DFT results

the aqueous cleavage of the Ge-O bond of Ge(OH)3-OGe(OH)3 (a cluster model of GeO2) by HF, 4 further explicit waters, etchant at 1 mol/L, associative path by r2SCAN-D4/SMD//B3LYP-D4 (remark: this method missed its lab check; the change with temperature is unreliable) -> log10 of the Eyring rate constant per bond (s⁻¹) at 80 °C and 1 M etchant 7.7